With r2SCAN meta-GGA, we obtain for EuNaO₂ (C2/c, #15) an E_f of -2.6 eV per atom. With r2SCAN meta-GGA, we obtain for MgPd3 (Pmmn) an E_f of -0.5 eV per atom. Calculations on LaGaAl3 (I4mm) with r2SCAN meta-GGA yield an E_f of -0.5 eV per atom. With r2SCAN meta-GGA, we obtain for Ba2PtAg3Sn4 (P-4m2) an E_f of -0.5 eV per atom. Calculations on TaSrKSe₄ (P2₁/m, #11) with r2SCAN+rVV10 yield an E_f of -1.5 eV per atom. Calculations on W₄V₃Ti (Pmmm, #47) with r2SCAN meta-GGA yield an E_f of 0.0 eV per atom. Calculations on InMn₂CrN (P4/mmm, #123) with r2SCAN meta-GGA yield an E_f of -0.3 eV per atom. Calculations on VIrTe₄ (Pmn2₁, #31) with r2SCAN+rVV10 yield an E_f of -0.4 eV per atom. Calculations on Al₂ZnTeSe₃ (P1, #1) with r2SCAN+rVV10 yield an E_f of -0.9 eV per atom. With r2SCAN meta-GGA, we obtain for V₂Sc₃Si₃ (P6₃/mcm, #193) an E_f of -0.7 eV per atom. With r2SCAN meta-GGA, we obtain for Pm₆IO₁₂ (R3̄, #148) an E_f of -3.0 eV per atom. Calculations on MoCaON₂ (P1, #1) with r2SCAN meta-GGA yield an E_f of -1.5 eV per atom.